Calculated properties

orthorhombic Cu2Ni3Co (Pmn21, No. 31), (100) facet, film thickness 6.2 Å | HSE03 | net moment: 0.74 μB per atom
tetragonal NiCo3 (I4/mmm, No. 139), (100) facet, film thickness 7.0 Å | r²SCAN | net moment: 1.62 μB per atom
cubic Fe3As (Pm-3m, No. 221), (111) facet, film thickness 4.1 Å | MS-B86bl | net moment: 1.85 μB per atom
tetragonal MnAuCs2Br6 (I4/mmm, No. 139), (100) facet, film thickness 11.6 Å | HSE06 | net moment: 0.40 μB per atom
orthorhombic Co3Si (Cmcm, No. 63), (010) facet, film thickness 11.0 Å | PBEsol | net moment: 0.78 μB per atom
cubic MnRb2I6 (Fm-3m, No. 225), (111) facet, film thickness 19.2 Å | HISS | net moment: 0.33 μB per atom
hexagonal Fe2Mn3Ge3 (P63/mcm, No. 193) | rMS-RPBEl | net moment: 1.59 μB per atom
RbKTlFeO4 (I-4) | rSCAN (remark: not the ground state) | net moment: 0.62 μB per atom